DFT results

GeO2(110) (rutile, fluorinated, terminal F: 5.6 nm⁻², bridging F: 5.6 nm⁻²), etch step *GeF + *O + HF(g) + H2O(g) → *GeF-F + *O-H + H2O(g) (HF splitting its H-F bond over GeF and O, with H2O as the proton's relay), 1.07 nm² surface cell; ωB97M-V//r2SCAN+rVV10 (remark: not checked against measurements; sensitive to the slab's thickness); joint adsorption energy of both molecules prior to reaction, with negative values for bound states: -0.86 eV
N on O's site with added H near the interface of amorphous Al2O3 on bixbyite In2O3(001), 7.2 Å into the bixbyite In2O3 from interface 1; HSE06 (remark: one site in one model; not checked against measurements); binding energy of H relative to a free H atom (positive if bound), charge state 0 before and after binding: 4.30 eV; binding energy with respect to free atomic hydrogen for a mid-gap Fermi level in bixbyite-type In2O3 (positive means favourable): 3.73 eV; H removal energy referenced to the free atom at EF = Ev + Eg of bixbyite In2O3 (positive if bound): 3.58 eV
monoclinic HfO2, F_O-H_i associate, ground-state configuration in each charge state; HSE06 (remark: its two charges lie on unlike sites or axes; it may have changed its form; not checked against measurements); CTL (0/-2) referenced to the valence band edge, -2% in-plane biaxial strain on (001): 5.769 eV
gaseous PtHF5; ωB97M-V//ωB97X-D3(BJ) (remark: a species has a lower, rearranged form); multiplicity of the most stable spin state: 3
Ni2Si [#62], neutral V_Ni, lowest-energy Ni site, referenced to elemental Ni; PBEsol on rescaled r2SCAN geometries (remark: not checked against measurements); formation energy: 1.3 eV
Cd [P63/mmc], slip by 1/3[2-1-10] on (0001); r2SCAN (remark: not checked against measurements); γ_usf with in-plane atomic positions held fixed and relaxation along the plane normal: 141 mJ/m²; normalised shear displacement at the peak of the γ-line, out-of-plane relaxation only: 0.5; ideal shear strength (atoms relaxed only normal to the slip plane): 1.53 GPa
Si-Si bond breaking by H2O with the aid of F⁻(aq) for silicon modeled as a Si(SiH3)(OH)2-SiH3 cluster, with 3 extra explicit water molecules and 1 M etchant, via an associative route; PBE0-D3(BJ)/SMD//B3LYP-D4 (remark: this method missed its lab check); free energy of the product complex with respect to the isolated reactants at 25 °C: -86.4 kJ/mol
RuAl [#221], uniaxial strain εzz, z ⊥ (111), εxx = εyy = εxy = 0; r2SCAN (remark: run without spin, though a magnetic state lies lower at the highest stress; past the first instability in r2SCAN); true stress at 18% tensile strain: 32.5 GPa; true stress at 21% tensile strain: 33.2 GPa; true stress at 24% tensile strain: 33.3 GPa; true stress at 27% tensile strain: 33.3 GPa; true stress at 30% tensile strain: 33.4 GPa; true stress at 33% tensile strain: 33.4 GPa
polar Pca2₁ ZrO2 with cation-site fractions of 6.25% La and 6.25% Nb, (001) film, -2% epitaxial strain, one Zr28La2Nb2O64 SQS supercell; r2SCAN+rVV10; effective coordination number (ECN) of La: 6.8; average first-shell bond length of La: 2.357 Å; effective coordination number (ECN) of Zr: 6.7; average first-shell bond length of Zr: 2.133 Å; effective coordination number (ECN) of Nb: 6.5; average first-shell bond length of Nb: 2.034 Å
amorphous Al2O3 with 7.2×10¹⁴ OH/cm², reaction O-H* + Mo(MeCp)(CO)2(NO) → O-Mo(CO)2(NO)* + MeCpH (Mo(MeCp)(CO)2(NO) = dicarbonyl(methylcyclopentadienyl)(nitrosyl)molybdenum) at a full inhibitor layer of aniline (bound by aniline + OH* → C6H6N* + H2O; 4.5 per nm²), less one molecule per cell,, 10 Pa gas pressure, 1.11 nm² cell; transition-state theory on ωB97M-V//r2SCAN+rVV10 (remark: not checked against measurements; from a constrained structure, not a true saddle; one patch of a glass that a learned potential made; the final products' energy is unknown; the slab has a lower form; with estimated vibrations); log10 of net reaction events per site per second at 150 °C, disregarding competing reactions: -50.0; log10 of net reaction events per site per second at 250 °C, disregarding competing reactions: -40.9; log10 of net reaction events per site per second at 350 °C, disregarding competing reactions: -34.7
InGaZnO4 [#10], Li_Zn-V_In associate, cation-ordered cell, minimum-energy defect configuration for every charge state; r2SCAN (remark: the pair may not be bound; the supercell may bias an open shell's anisotropy; not checked against measurements); lowest principal value of the force dipole tensor at defect charge q = -3, Fermi level at the top of the valence band (positive when it dilates the crystal): -6.7 eV; intermediate principal double-force moment of the defect (elastic dipole, positive = expansive), charge -3, Fermi level at the top of the valence band: -0.9 eV; highest elastic dipole principal value for the defect with charge -3, Fermi level at the top of the valence band (expansion positive): 0.9 eV
Al4Ca [#139], random distribution of calcium vacancies, 30% of Ca sites, equivalent to 6.0 per 100 total lattice sites, no thermal vibrations, isotropic average; PBEsol + Kubo-Greenwood (remark: not checked against measurements; the extrapolation to zero broadening is over 20% unsure; may be somewhat high, as the method gives the perfect crystal a resistivity too; a cell changed shape, which a film might not allow); electrical resistivity in the T → 0 limit: 17.8 μΩ·cm; concentration-normalised residual resistivity of the defects: 3.0 μΩ cm per % of sites
gaseous ZrCl4(PH3), name: tetrachloro(phosphine)zirconium; binary-encounter-Bethe (BEB) theory on Hartree-Fock orbitals with an ωB97M-V threshold (remark: not checked against measurements; Hartree-Fock's electronic state may differ from DFT's); total electron ionization cross section at 100 eV: 19.1 Å²; total electron ionization cross section at 200 eV: 14.8 Å²; total electron ionization cross section at 500 eV: 8.52 Å²; total electron ionization cross section at 1000 eV: 5.12 Å²
amorphous In-Ga oxide (In:Ga = 1:1), O atom (neighbours Ga at 1.91 Å (which has 5 O), In at 2.10 Å (4 O), In at 2.22 Å (6 O), In at 2.31 Å (6 O); 3.32 Å from the defect) at an O vacancy (charge +1; the missing O was bonded to 1 In and 2 Ga; nearest metals Ga at 1.7 Å, In at 1.9 Å, Ga at 2.6 Å, Ga at 3.3 Å and In at 3.4 Å); HSE06 on r2SCAN geometries (remark: not checked against measurements; a learned potential made the glass; this form is never the stable one in HSE06); isotropic hyperfine interaction constant of the ¹⁷O nucleus: -23.2 MHz; principal ¹⁷O hyperfine coupling constant of smallest magnitude: -12.9 MHz; ¹⁷O HFC tensor principal value of intermediate magnitude: -13.0 MHz; largest-magnitude principal value of the ¹⁷O hyperfine tensor: -43.5 MHz
Y4C5 [#55], structure optimized with r2SCAN, axes chosen so that b > a > c; PBEsol; ballistic-limit conductance per cross-sectional area, current crossing the (001) plane: 0.395 ×10¹⁵ S/m²; ballistic-limit conductance per cross-sectional area, current crossing the (100) plane: 0.294 ×10¹⁵ S/m²; ballistic-limit conductance per cross-sectional area, current crossing the (010) plane: 0.318 ×10¹⁵ S/m²; ballistic-limit conductance per cross-sectional area, current crossing the (110) plane: 0.316 ×10¹⁵ S/m²; ballistic-limit conductance per cross-sectional area, current crossing the (101) plane: 0.391 ×10¹⁵ S/m²; ballistic-limit conductance per cross-sectional area, current crossing the (011) plane: 0.399 ×10¹⁵ S/m²
near-interfacial V_O defect containing 2 added F atoms, a-SiO2 on a-InGaZnO4, at a depth of 0.8 Å in amorphous InGaZnO4 from interface 1; r2SCAN (remark: one site in one model; a lower structure may be missing; includes a wider rearrangement of the stack; not checked against measurements); total energy gain from adding 2 free F atoms, charge state +2 throughout: 6.90 eV; total energy gain from adding 2 free F atoms, with the Fermi level at the top of the valence band of amorphous InGaZnO4: 6.90 eV
gas-phase reaction Sn(iPr)4 → SnH(iPr)3 + propene; ωB97M-V//PBE0-D3(BJ) (remark: not checked against measurements); enthalpy of activation at 298 K (one step): 312.5 kJ/mol; ΔG‡ (298 K, 1 bar), one step: 314 kJ/mol; ΔG‡ (500 K, 1 bar), one step: 313 kJ/mol; ΔG‡ (700 K, 1 bar), one step: 312 kJ/mol
Rh–Xe pair (neutral atoms, isolated), lowest state identified, atoms colliding head-on, vs. initial relative kinetic energy; scalar-relativistic PBE0 (remark: not checked against measurements); closest-approach distance at 1 eV: 2.142 Å; closest-approach distance at 3 eV: 1.984 Å; closest-approach distance at 10 eV: 1.756 Å; closest-approach distance at 30 eV: 1.507 Å; closest-approach distance at 100 eV: 1.230 Å; closest-approach distance at 300 eV: 0.981 Å
amorphous Ga2O3, O atom (bonded to 3 Ga; 2.84 Å from the defect) at interstitial H (charge +1; as a hydroxyl; nearest metals Ga at 2.4 Å, Ga at 2.5 Å, Ga at 2.5 Å, Ga at 2.7 Å and Ga at 2.8 Å); r2SCAN (remark: such values missed their lab check; a learned potential made the glass); ¹⁷O C_Q: 5.95 MHz; η (EFG): 0.22
Mo–Os pair (neutral atoms, isolated), lowest electronic state located, positive if the negative end points away from Os; scalar-relativistic r2SCAN; permanent dipole moment (PDM) at R = 0.35 Å: -0.53 D; permanent dipole moment (PDM) at R = 0.4 Å: -1.41 D; permanent dipole moment (PDM) at R = 0.45 Å: -2.98 D; permanent dipole moment (PDM) at R = 0.5 Å: -0.96 D; permanent dipole moment (PDM) at R = 0.6 Å: -3.60 D; permanent dipole moment (PDM) at R = 0.7 Å: 0.72 D
conversion of adsorbed C2H5 and adsorbed oxygen into adsorbed CH3CH and adsorbed OH on Ni(111); RPBE//rev-vdW-DF2 (remark: not checked against measurements); ΔrE for separately adsorbed species: -0.01 eV
HF-mediated Ga–P bond scission in the GaP model cluster Ga(OH)2(H2O)-PH2 in water, plus 4 explicit H2O, etchant conc. 1 M, route beginning with attachment of the incoming group to the metal; r2SCAN-D4/SMD//B3LYP-D4 (remark: this method missed its lab check; the metal has fewer neighbors than in many solids, so may react far more easily than its film; the metal may hold too few waters; ωB97M-V's barriers on metals are below measured ones); maximum Gibbs energy rise from the reactants or any on- or off-path minimum to a later transition state at 25 °C: 63.3 kJ/mol; log10 of the per-bond transition state theory rate in s⁻¹ at 25 °C in 1 M etchant: 1.7
amorphous SiO2 with 4.1×10¹⁴ OH/cm², reaction O-H* + HfCp2Cl2 → O-Hf(C5H5)Cl2* + CpH (HfCp2Cl2 = dichlorobis(cyclopentadienyl)hafnium) at a full inhibitor layer of (dimethylamino)trimethylsilane (bound by SiMe3(NMe2) + H* → SiC3H9* + C2H7N; 2.8 per nm²), 1.45 nm² supercell; rev-vdW-DF2//r2SCAN+rVV10 (remark: not checked against measurements; a higher saddle may lie on the way; a spectator ligand has slipped on or left its metal; one patch of a glass that a learned potential made; the slab has a lower form); transition-state energy relative to the separated reactants: 3.41 eV; transition-state energy relative to the adsorbed state: 3.97 eV; transition-state destabilization by the inhibitor (positive if raised), inhibited minus uninhibited surface at their respective best sites: 3.20 eV
HfF4(100) with one added HfF4 unit, reaction Hf(acac)* + 3 F* → HfF3(acac)(g) at the added Hf atom (originally bonded to 6 F), 1.52 nm² cell; rev-vdW-DF2//r2SCAN+rVV10 (remark: not checked against measurements); E_des(etch product): 2.17 eV